First-principles data

At the DFT-PBEsol level, a (001)-oriented surface of PtSTe (P21/m) (13.4 Å film) shows a surface formation energy of 0.9 J m-2.
At the DFT-HSE06 level, a (010)-oriented surface of InZnAgTe3 (Cm) (4.5 Å film) shows a surface formation energy of 0.2 J m-2.
At the MEAM (force field) level, a (11-20)-oriented surface of CoFe5 (P-3m1) (5.9 Å film) shows a surface formation energy of 2.4 J m-2.
At the DFT-PBEsol level, a (110)-oriented surface of InPdPtZr (F-43m) (9.3 Å film) shows a surface formation energy of 1.5 J m-2.
According to SCAN+rVV10, a (0001)-oriented surface of WNb3 (R-3m) (5.6 Å film) (remark: doubtful: it includes the strain energy of another functional's geometry) has a surface formation energy of 3.0 J m-2.
At the EAM (force field) level, the (110) surface of Co4PtNi (Pmm2) (8.2 Å film) shows a surface formation energy of 2.1 J m-2.
At the DFT (LDA) level, a (010)-oriented surface of Ti2CaN3 (Immm) (10.3 Å film) (remark: doubtful: it includes the strain energy of another functional's geometry) shows a surface formation energy of 1.6 J m-2.
According to DFT-HSE06, a (11-20)-oriented surface of AuV4SiC2 (P-6m2) (7.3 Å film) (remark: doubtful: it includes the strain energy of another functional's geometry) has a surface formation energy of 2.7 J m-2.
According to DFT-r2SCAN, a (10-10)-oriented surface of Ag3RhCa4 (R-3m) (4.4 Å film) has a surface formation energy of 0.7 J m-2.
At the PET-MAD-S 1.6 (machine-learned potential) level, a (100)-oriented surface of Zr3CP (Cmcm) (3.4 Å film) shows a surface formation energy of 2.2 J m-2.
According to DFT-HSE06, a (001)-oriented surface of RuCoP2 (P21/m) (5.8 Å film) (remark: doubtful: it includes the strain energy of another functional's geometry) has a surface formation energy of 1.9 J m-2.
At the MACE-MPA-0 (machine-learned potential) level, a (11-20)-oriented surface of NaGeBiTe3 (P3m1) (8.6 Å film) shows a surface formation energy of 0.2 J m-2.
According to r2SCAN+D4, a (010)-oriented surface of Ag2AsSe3 (Imm2) (18.0 Å film) has a surface formation energy of 0.4 J m-2.
According to r2SCAN+rVV10, a (111)-oriented surface of CdO (cadmium oxide) (Pm-3n) (7.2 Å film) (remark: doubtful: it includes the strain energy of another functional's geometry) has a surface formation energy of 0.8 J m-2. As measured, CdO (Fm-3m) has a mean surface energy of 0.5 J/m² (rough surface enthalpy from heat of dissolution of powder, heat of solution calorimetry).
According to DFT-HSE06, a (11-20)-oriented surface of MoW2Ta2 (R-3m) (9.0 Å film) (remark: doubtful: it includes the strain energy of another functional's geometry) has a surface formation energy of 3.2 J m-2.
According to DFT-r2SCAN, a (110)-oriented surface of AuTiZr2 (P4/mmm) (8.8 Å film) has a surface formation energy of 1.7 J m-2.
According to PET-OMat-S (machine-learned potential), a (110)-oriented surface of Mo5Ta4Ti (P4/mmm) (9.0 Å film) has a surface formation energy of 2.5 J m-2.
According to PET-MAD-S 1.6 (machine-learned potential), a (100)-oriented surface of NbTiSb (I4mm) (3.5 Å film) has a surface formation energy of 1.8 J m-2.
At the HSE12 level, a (110)-oriented surface of ordered Cd0.5Zn0.5Te (Pmc21) (3.8 Å film) (remark: doubtful: it includes the strain energy of another functional's geometry) shows a surface formation energy of 0.2 J m-2.
At the DFT-PBEsol level, the (100) surface of Cd5Se4Te (I-4) (9.7 Å film) shows a surface formation energy of 0.6 J m-2.
At the DFT-HSE06 level, a (11-20)-oriented surface of Al2Mo4WTa (R-3m) (4.4 Å film) (remark: doubtful: it includes the strain energy of another functional's geometry) shows a surface formation energy of 2.4 J m-2.
At the DFT-r2SCAN level, a (001)-oriented surface of In2IrO6 (P42/mnm) (19.7 Å film) shows a surface formation energy of 1.7 J m-2.
At the r2SCAN+D3(BJ)-ATM level, a (100)-oriented surface of TaTi2Ge2 (P4/mbm) (6.8 Å film) shows a surface formation energy of 2.7 J m-2.
At the DFT-PBEsol level, a (010)-oriented surface of ReCoSr2O6 (P21/c) (5.5 Å film) (remark: not the ground state; doubtful) shows a surface formation energy of 0.9 J m-2.